compound	space group	method	bulk modulus B [GPa]
Al2AsSb	No. 156	PBEsol	61